First-principles data

Crystal; Symmetry; Functional; Excess of the least direct gap over the band gap by DD-r2SCANH [eV]
RhPS; No. 198; DD-r²SCANH with spin-orbit coupling; 0.25
3R-tungsten(IV) sulfide; No. 160; DD-r²SCANH with spin-orbit coupling; 0.58
NaCaMgAlS4; Pc; DD-r²SCANH; 0.00
ZnSi2CN2; I-4m2; DD-r²SCANH with spin-orbit coupling; 0.11
CuAu-ordered InGaP2; P-4m2; DD-r²SCANH with spin-orbit coupling; 0.00
Y2Mo4O15; No. 14; DD-r²SCANH with spin-orbit coupling; 0.06
KB3S5; No. 1; DD-r²SCANH; 0.00
ZnGeAsP; No. 9; DD-r²SCANH with spin-orbit coupling; 0.08
MoTe3O9; No. 159; DD-r²SCANH with spin-orbit coupling; 0.07
Na2S3; C2/c; DD-r²SCANH; 0.00
AlC2P; No. 26; DD-r²SCANH; 0.54
skutterudite Sn3Ir2S3; R-3; DD-r²SCANH with spin-orbit coupling; 0.07
RbTe2O6; No. 166; DD-r²SCANH with spin-orbit coupling; 0.00
wurtzite zinc monosulfide; -; DD-r²SCANH with spin-orbit coupling; 0.00
BiGaO3; No. 8; DD-r²SCANH with spin-orbit coupling; 0.74
B2AsP; I-42d; DD-r²SCANH with spin-orbit coupling; 0.21
CaSiN2; I-42d; DD-r²SCANH; 0.16
InSnTaO6; P312; DD-r²SCANH with spin-orbit coupling; 0.03
AuVO3; Imma; DD-r²SCANH with spin-orbit coupling; 0.02
silver aluminum ditelluride; No. 115; DD-r²SCANH with spin-orbit coupling; 0.00
Na3SbTe3; P213; DD-r²SCANH with spin-orbit coupling; 0.02
triclinic dimagnesium diborate; -; DD-r²SCANH; 0.10
K2LiTaSe2S2; No. 42; DD-r²SCANH with spin-orbit coupling; 0.00
Mg2Sn(CN2)N2; P-3m1; DD-r²SCANH with spin-orbit coupling; 0.02
ordered Na0.5Li0.5VMoO6; No. 1; DD-r²SCANH with spin-orbit coupling; 0.00
cubic scandium sesquioxide; No. 206; DD-r²SCANH; 0.00
disodium ditungstate; No. 64; DD-r²SCANH with spin-orbit coupling; 0.01
Cd3Ga2As2Se2S; No. 8; DD-r²SCANH with spin-orbit coupling; 0.00
AgZnPSe4; No. 82; DD-r²SCANH with spin-orbit coupling; 0.07
LiAuGe2Cl6; No. 1; DD-r²SCANH with spin-orbit coupling; 0.12
CaAlB3O7; P3m1; DD-r²SCANH; 0.00
Nb3TeIBr3Cl3; Cm; DD-r²SCANH with spin-orbit coupling; 0.00